1. theta-aluminum(III) oxide (space group C2/m), interstitial H atom, charge -1, Cs symmetry, local vibrational mode: the 3rd highest of 3, a bend or wag of H across its bonds to Al and Al: r2SCAN KE(defect H)/KE(mode) 0.92
2. zinc-blende GaP (space group F-43m), P on Ga's site, charge +1, Td symmetry, local vibrational mode: the highest of 2, mostly of atoms other than the defect's P, in a phonon gap: r2SCAN (remark: the cell may be too small) kinetic-energy fraction of the mode carried by the higher-contributing of 2 P atoms 2.34 Å from the defect's P 0.22, kinetic-energy fraction of the mode carried by the higher-contributing of 2 P atoms 2.33 Å from the defect's P 0.21, mode localisation by kinetic energy fraction on the more weakly participating of 2 P neighbours 2.33 Å from the defect's P 0.21, mode localisation by kinetic energy fraction on the more weakly participating of 2 P neighbours 2.34 Å from the defect's P 0.19
3. hexagonal lanthanum sesquioxide, La-site Al complexed with O-site N, charge -1, at a 4-fold site of O, C1 but nearly Cs symmetry, local vibrational mode: the 2nd highest of 4, mainly a stretch of O-Al: r2SCAN mode kinetic energy fraction on O at 1.82 Å from the defect Al atom (higher value of 2 such neighbors) 0.40, mode kinetic energy fraction on O at 1.84 Å from the defect's Al 0.19, proportion of the vibrational mode's kinetic energy carried by an O neighbour 1.82 Å away from the Al of the defect (lesser share of 2 such neighbours) 0.18, KE(defect Al)/KE(mode) 0.17
4. alpha-gallium mononitride, Ga-site Al complexed with a N self-interstitial, charge +1, Cs symmetry, local vibrational mode: the 6th highest of 6, in a phonon gap: r2SCAN kinetic energy distribution (KED) fraction for one gallium atom 1.97 Å from the defect's nitrogen 0.02, vibration angle of the defect's Al atom with respect to the c-axis 77 degrees
5. alpha-quartz germanium(IV) oxide (space group P3_121), Ge-site Al complexed with Ge-site Si, charge -1, C1 symmetry, local vibrational mode: the 7th highest of 11, in a phonon gap: r2SCAN (remark: may lie within the host's longitudinal optical band) KE(defect Al)/KE(mode) 0.28, mode kinetic energy fraction on O at 1.75 Å from the defect Al atom (higher value of 2 such neighbors) 0.12, proportion of the vibrational mode's kinetic energy carried by an O neighbour 1.75 Å away from the Al of the defect (lesser share of 2 such neighbours) 0.12, mode kinetic energy fraction on the larger contributor of 2 nearby Ge atoms 0.07, KE(defect Si)/KE(mode) 0.06, mode kinetic energy fraction on O at 1.64 Å from the defect Si atom (higher value of 2 such neighbors) 0.05
6. rock-salt magnesium monoxide, Mg-site Al complexed with an interstitial H atom, charge 0, Cs symmetry, local vibrational mode: the highest of 4: r2SCAN KE(defect H)/KE(mode) 0.97, angle of the mode eigenvector to a ⟨100⟩ axis at the defect's hydrogen atom 24 degrees
7. diamond-cubic germanium, interstitial F atom complexed with an interstitial O atom, at the measured lattice, charge +1, Cs symmetry, local vibrational mode: the 2nd highest of 4: r2SCAN KE(defect O)/KE(mode) 0.66, kinetic energy distribution (KED) fraction for one germanium atom 1.76 Å from the defect's oxygen 0.14, kinetic energy distribution (KED) fraction for one germanium atom 1.82 Å from the defect's oxygen 0.11, KE(defect F)/KE(mode) 0.09, angle of the mode eigenvector to a ⟨111⟩ axis at the defect's oxygen atom 3 degrees
8. 2H-MoS2 (space group P63/mmc), C on S's site next to N on S's site, 2H polytype, at the measured lattice, charge -1, C3v symmetry, local vibrational mode: the 2nd highest of 4, shared by the defect's C and N: r2SCAN KE(defect C)/KE(mode) 0.54, KE(defect N)/KE(mode) 0.39, squared amplitude of the normalised mass-weighted eigenvector on a Mo atom 2.02 Å from the defect C, larger of 2 such values 0.03, fraction of the mode's kinetic energy on a Mo atom 2.02 Å from the defect's C atom (smaller fraction of 2 such atoms) 0.03, vibration angle of the defect's C atom with respect to the c-axis 8 degrees
9. β-Ga2O3 (space group C2/m), Be on Ga's site next to C on O's site, charge +1, at a 4-fold site of Ga, 4-fold site of Ga and a 3-fold site of O, C1 symmetry, local vibrational mode: the 2nd highest of 3, shared by the defect's Be and C: r2SCAN KE(defect Be)/KE(mode) 0.64, KE(defect C)/KE(mode) 0.17, mode kinetic energy fraction on O at 1.51 Å from the defect's Be 0.14, mode kinetic energy fraction on O at 1.27 Å from the defect's C 0.02
10. rutile tin(IV) oxide, Sn-site Si, charge 0, D2h symmetry, local vibrational mode: the highest of 3, mostly of atoms other than the defect's Si, in a phonon gap: r2SCAN mode kinetic energy fraction on O at 1.88 Å from the defect Si atom (higher value of 2 such neighbors) 0.18, proportion of the vibrational mode's kinetic energy carried by an O neighbour 1.88 Å away from the Si of the defect (lesser share of 2 such neighbours) 0.18, fractional contribution to the mode's kinetic energy from the largest contributor of 4 oxygen atoms 1.85 Å from the defect's silicon 0.09, kinetic energy distribution (KED) fraction for the 2nd most contributing of 4 O atoms located 1.85 Å from the defect Si 0.09, proportion of the vibrational mode's kinetic energy carried by an O neighbour 1.85 Å away from the Si of the defect (3rd greatest share of 4 such neighbours) 0.07, weight in the mode's kinetic energy distribution (KED) of a single O at 1.85 Å from the defect Si, 4th highest of 4 such atoms 0.07
11. zinc-blende gallium monoarsenide (space group F-43m), Ga-site Be complexed with a vacant As site, charge 0, Cs symmetry, local vibrational mode: the 2nd highest of 3, mainly a stretch of As-Be: r2SCAN KE(defect Be)/KE(mode) 0.93, mode kinetic energy fraction on As at 2.21 Å from the defect's Be 0.04, angle of the mode eigenvector to a ⟨111⟩ axis at the defect's beryllium atom 19 degrees
12. 4H-carborundum (space group P6_3mc), Si-site Ti complexed with an interstitial N atom, 4H polytype, charge 0, Cs symmetry, local vibrational mode: the 2nd highest of 2, mostly of atoms other than the defect's N, in a phonon gap: r2SCAN kinetic energy distribution (KED) fraction for one carbon atom 1.34 Å from the defect's nitrogen 0.54, kinetic energy distribution (KED) fraction for one titanium atom 1.93 Å from the defect's nitrogen 0.08, mode kinetic energy fraction on the larger contributor of 2 nearby Si atoms 0.07, KE(defect N)/KE(mode) 0.07, fractional contribution of a nearby silicon atom to the kinetic energy of the mode (lesser of 2 such contributions) 0.07
13. zinc-blende indium monophosphide (space group F-43m), vacant P site complexed with an interstitial H atom, charge 0, C2v symmetry, local vibrational mode: the 3rd highest of 3, a bend or wag of H across its bonds to In and In: r2SCAN (remark: the cell may be too small; may depend on the cell's size and k-points) KE(defect H)/KE(mode) 0.98, angle of the mode eigenvector to a ⟨110⟩ axis at the defect's hydrogen atom 0 degrees
14. monoclinic HfO2 (space group P21/c), Mg on Hf's site next to S on O's site, charge +4, at a 3-fold site of O, C1 symmetry, local vibrational mode: the 2nd highest of 2: r2SCAN mode kinetic energy fraction on O at 1.52 Å from the defect S atom (higher value of 2 such neighbors) 0.40, proportion of the vibrational mode's kinetic energy carried by an O neighbour 1.52 Å away from the S of the defect (lesser share of 2 such neighbours) 0.32, KE(defect S)/KE(mode) 0.25
15. wurtzite aluminium nitride (space group P6_3mc), Al-site B complexed with Al-site Li, charge -1, C1 symmetry, local vibrational mode: the only one found about its light atoms, mostly of atoms other than the defect's B and Li, in a phonon gap: r2SCAN (remark: further local modes may be missing) kinetic energy fraction of the mode localized on a N atom near the defect 0.14, mode kinetic energy fraction on N at 1.96 Å from the defect's Li 0.10, KE(defect Li)/KE(mode) 0.09, mode kinetic energy fraction on N at 1.60 Å from the defect's B 0.08, mode kinetic energy fraction on N at 1.67 Å from the defect's B 0.05, mode kinetic energy fraction on N at 1.69 Å from the defect's B 0.03
16. rhombohedral lanthanum aluminium oxide (space group R-3c), La-site Sr complexed with an interstitial H atom, charge 0, C1 symmetry, local vibrational mode: the 3rd highest of 3, a bend or wag of H across its bond to O: r2SCAN KE(defect H)/KE(mode) 0.89, mode kinetic energy fraction on O at 0.98 Å from the defect's H 0.02, vibration angle of the defect's H atom with respect to the c-axis 75 degrees
17. cuprite (red copper oxide), Cu-site Na complexed with an interstitial H atom, charge +1, C1 symmetry, local vibrational mode: the 5th highest of 6, mostly of atoms other than the defect's H, in a phonon gap: r2SCAN (remark: the structure may be metastable in r2SCAN) mode kinetic energy fraction on O at 0.98 Å from the defect's H 0.69, kinetic energy fraction of the mode localized on a Cu atom near the defect 0.07, KE(defect H)/KE(mode) 0.05, kinetic energy distribution (KED) fraction for one sodium atom 2.22 Å from the defect's hydrogen 0.03
18. diamond (carbon), B substitutional complexed with a Mg substitutional, charge +1, C3v symmetry, local vibrational mode: the only one, 2-fold degenerate: r2SCAN KE(defect B)/KE(mode) 0.26, maximum kinetic energy distribution (KED) fraction among the 3 carbon atoms 1.52 Å from the defect's boron 0.16, 2nd highest kinetic energy distribution (KED) fraction among the 3 carbon atoms 1.52 Å from the defect's boron 0.15, 3rd largest fractional contribution to the mode kinetic energy among the 3 C neighbors 1.52 Å away from the B of the defect 0.14
19. beta-trisilicon tetranitride, Si-site Ge complexed with Si on the N site, charge +2, Cs symmetry, local vibrational mode: the highest of 3, mainly a stretch of N-Si: r2SCAN (remark: may lie within the host's longitudinal optical band) mode kinetic energy fraction on N at 1.67 Å from the defect's Si 0.66, KE(defect Si)/KE(mode) 0.12
20. m-zirconium(IV) oxide, Zr-site Sc complexed with Zr-site Si, charge -1, C1 symmetry, local vibrational mode: the 2nd highest of 3: r2SCAN mode kinetic energy fraction on O at 1.65 Å from the defect's Si 0.36, mode kinetic energy fraction on O at 1.66 Å from the defect's Si 0.26, mode kinetic energy fraction on O at 1.64 Å from the defect's Si 0.22, KE(defect Si)/KE(mode) 0.12
21. cubic scandium sesquioxide (space group Ia-3), vacant Sc site complexed with an interstitial H atom, charge -2, C1 symmetry, local vibrational mode: the highest of 3, mainly a stretch of O-H: r2SCAN KE(defect H)/KE(mode) 0.94, mode kinetic energy fraction on O at 0.98 Å from the defect's H 0.06, angle of the mode eigenvector to a ⟨111⟩ axis at the defect's hydrogen atom 13 degrees
22. zinc-blende aluminium arsenide (space group F-43m), vacant As site complexed with an interstitial H atom, charge -1, Cs symmetry, local vibrational mode: the 5th highest of 5, mostly of atoms other than the defect's H, in a phonon gap: r2SCAN mode kinetic energy fraction on Al at 1.87 Å from the defect's H 0.45, kinetic energy fraction of the mode localized on an As atom near the defect 0.17, mode kinetic energy fraction on Al at 1.64 Å from the defect's H 0.03
23. cubic Y2O3 (space group Ia-3), interstitial H next to interstitial O, charge -1, C1 symmetry, local vibrational mode: the 4th highest of 5: r2SCAN (remark: may lie within the host's longitudinal optical band) fractional contribution to the kinetic energy of the mode from one oxygen atom located 2.44 Å from the defect oxygen 0.43, KE(defect O)/KE(mode) 0.11, kinetic energy fraction of the mode localized on an O atom near the defect 0.07, fractional contribution to the kinetic energy of the mode from one oxygen atom located 2.61 Å from the defect oxygen 0.04
24. zinc-blende Si0.5Ge0.5, Si-site P complexed with an interstitial F atom, an ordered alloy, charge 0, Cs symmetry, local vibrational mode: the 7th highest of 7, in a phonon gap: r2SCAN KE(defect F)/KE(mode) 0.63, mode kinetic energy fraction on the larger contributor of 2 nearby Ge atoms 0.07, fractional contribution of a nearby germanium atom to the kinetic energy of the mode (lesser of 2 such contributions) 0.06, angle of the mode eigenvector to a ⟨110⟩ axis at the defect's fluorine atom 11 degrees
25. CuAu-I ordered In0.5Ga0.5As, As-site C complexed with As-site C, In and Ga in alternate (001) planes (the real alloy is mostly random), charge +2, C1 symmetry, local vibrational mode: the 3rd highest of 4 found about its light atoms: r2SCAN fraction of the mode's kinetic energy on one of the two C atoms of the defect 0.41, modal KE fraction on the other defect C 0.30, kinetic energy distribution (KED) fraction for one gallium atom 2.08 Å from the defect's carbon 0.13, kinetic energy distribution (KED) fraction for one gallium atom 2.01 Å from the defect's carbon 0.09, tilt of the oscillation direction away from the c-axis for one of the two C atoms of the defect complex 10 degrees
26. ordered Hf0.5Zr0.5O2 (space group Pc), O-site C complexed with O-site C, polar orthorhombic phase, Hf and Zr in alternate (001) planes, charge +4, at a 4-fold site of O, C1 symmetry, local vibrational mode: the 4th highest of 4: r2SCAN (remark: the structure may be metastable in r2SCAN; may lie within the host's longitudinal optical band) fraction of the mode's kinetic energy on one of the two C atoms of the defect 0.54, kinetic energy fraction of the mode localized on an O atom near the defect 0.10, mode kinetic energy fraction on O at 1.36 Å from the defect's C 0.09, mode kinetic energy fraction on O at 1.37 Å from the defect's C 0.07, mode kinetic energy fraction on O at 2.63 Å from the defect's C 0.03
27. bixbyite In2O3 (space group Ia-3), Si on In's site next to interstitial O, charge +2, C1 symmetry, local vibrational mode: the 4th highest of 5, mostly of atoms other than the defect's O and Si: r2SCAN (remark: may lie within the host's longitudinal optical band) mode kinetic energy fraction on O at 1.78 Å from the defect's Si 0.18, mode kinetic energy fraction on O at 1.77 Å from the defect's Si 0.17, KE(defect Si)/KE(mode) 0.08, normalized kinetic energy distribution (KED) weight of the O atom contributing most to the mode out of 3 nearby 0.07, fraction of the mode's kinetic energy on a nearby O atom (2nd largest contribution among 3 such atoms) 0.07, squared amplitude of the normalized mass-weighted eigenvector on a nearby O atom (3rd largest value among 3 such atoms) 0.07
28. sinoite (disilicon dinitride oxide), Si-site Al complexed with N-site C, charge 0, C1 symmetry, local vibrational mode: the only one, in a phonon gap: r2SCAN KE(defect C)/KE(mode) 0.66, mode kinetic energy fraction on Al at 1.96 Å from the defect's C 0.08, kinetic energy distribution (KED) fraction for one silicon atom 1.82 Å from the defect's carbon 0.07, kinetic energy distribution (KED) fraction for one silicon atom 1.81 Å from the defect's carbon 0.04